DFT results

According to r2SCAN+rVV10, the etch step *GeF2 + *O + HF(g) + HF(g) → *GeF2-F + *O-H + HF(g) (HF splitting its H-F bond over GeF2 and O, with a second HF as the proton's relay) on fluorinated rutile GeO2(110), with 5.6 terminal F and 5.6 bridging F per nm² (at a site with one Ge that starts bonded to O at 1.84, O at 1.84, O at 1.86, O at 1.86, F at 1.92 and F at 1.92 Å, 1.07 nm² cell) (remark: not checked against measurements; sensitive to the slab's thickness) has an activation energy E$_{a}$ with respect to the adsorbed reactant state of 1.76 eV and a transition-state energy relative to the separated reactants of 1.01 eV. According to r2SCAN, an O atom (bonded to 2 In and 1 Ga; 3.18 Å from the defect) at interstitial H (charge +1; as a hydroxyl; nearest metals Zn at 2.2 Å, In at 2.4 Å, In at 2.6 Å, Ga at 2.6 Å and In at 2.9 Å) in In-Ga-Zn oxide (amorphous, 3:1:1 metal atomic ratio) (remark: such values missed their lab check; a learned potential made the glass) has a ¹⁷O quadrupole coupling C_Q (eQV_zz/h) of 5.74 MHz and a quadrupolar asymmetry parameter η$_{Q}$ of 0.60. According to r2SCAN, an O atom (bonded to 1 Ga and 3 Zn; 3.19 Å from the defect) at interstitial H (charge -1; as a hydroxyl; nearest metals Zn at 2.4 Å, Zn at 2.4 Å, Zn at 2.5 Å, Ga at 2.6 Å and Zn at 2.8 Å) in amorphous GaZnO_x (Ga/Zn = 1/5) (remark: not checked against measurements; a learned potential made the glass; metals trap two of the electrons, and in HSE06 such forms are almost never as stable as charge +1; without the cell's charged background, about 0.2 eV higher per unit of positive charge; with the core hole its sign may differ) has an initial-state O 1s core-level shift (CLS) from the mean O binding energy in the defect-free film of 0.62 eV and a change in the atom's initial-state O 1s binding energy on introducing the defect of -0.35 eV. According to HSE06 on r2SCAN geometries, an O atom (bonded to 4 In; 3.87 Å from the defect) at interstitial H (charge -1; as a hydroxyl; nearest metals Zn at 2.5 Å, Zn at 2.6 Å, In at 2.7 Å, In at 2.7 Å and In at 2.8 Å) in amorphous InZnO_x (In/Zn = 5/1) (remark: such values missed their lab check; a learned potential made the glass; it may ionize in a larger cell; metals trap two of the electrons, and in HSE06 such forms are almost never as stable as charge +1) has a ¹⁷O quadrupole coupling C_Q (eQV_zz/h) of 1.84 MHz. At the LAK on r2SCAN geometries level, an O atom (of a hydroxyl; neighbours Zn at 2.12 Å (which has 4 O), In at 2.21 Å (6 O), In at 2.27 Å (4 O); H at 0.969 Å; 0.97 Å from the defect) at an O vacancy holding two H (charge +2; as one H on metal and a hydroxyl; the missing O was bonded to 1 In and 3 Zn; nearest metals In at 1.9 Å, Zn at 2.2 Å, Zn at 2.2 Å, Zn at 2.3 Å and In at 3.3 Å) in amorphous InZnO_x (In/Zn = 1/3) (remark: such values missed their lab check; a learned potential made the glass) shows a ¹⁷O quadrupole coupling C_Q (eQV_zz/h) of -6.64 MHz and a quadrupolar asymmetry parameter η$_{Q}$ of 0.06. At the HSE06-D3(BJ)//r2SCAN+rVV10 level, the reaction Ga(C2H5)3(g) + H* → Ga(C2H5)2* + C2H6(g) (exchange with a surface group; the molecule's C atom bonds to the surface group's H atom, and the rest of the molecule stays on the surface) at a surface Al atom on H-covered AlN(0001) surface (H coverage of 3/4 monolayer, surface supercell of 1.00 nm²) (remark: not checked against measurements; other bonds change too) shows an energy change on going from the separated reactants to the separated products of -2.74 eV, an energy of reaction from isolated reactants to adsorbed products, before any product desorbs of -3.45 eV and a desorption energy of the gas-phase product of 0.71 eV. According to r2SCAN+rVV10//rev-vdW-DF2, the reaction Si3H8* → SiH3SiH2* + SiH3* on Ru/Si-terminated CsCl-type RuSi(110) precovered with 7.2 Cl per nm² (0.97 nm² cell) (remark: the same calculation in rev-vdW-DF2 missed its lab check on clean surfaces' barriers; the surface itself rearranges; an adsorbate has partly split; the layer rearranges into a higher form than its reference, and a lower one may exist; only an estimate, as no saddle converged) has a transition-state energy relative to the separately adsorbed products of 0.74 eV. At the DD-PBE0 on HSE06 geometries level, Be on Ga's site next to O on As's site in zinc-blende GaAs (F-43m) (charge -1, spin 1/2, about Cs symmetry, nucleus: Ga with 3 As at 2.46 Å, with the most spin) (remark: this charge is never the stable one; the isotropic part lacks core polarization) shows a gallium-69 contact hyperfine constant of 1567 MHz and a b(⁶⁹Ga) (axial hf term, A∥ = a + 2b) of 69.8 MHz.